DFT results

| formula | space group | functional | result |
|---|---|---|---|
| ZnGa2SnP4 | Pmm2 | HSE06 | calculated band gap 1.56 eV |
| YIrC | P2_13 | r2SCAN | signed distance to the hull of all other phases (positive above) 137 meV/atom; DOS at EF 0.34 per eV per atom |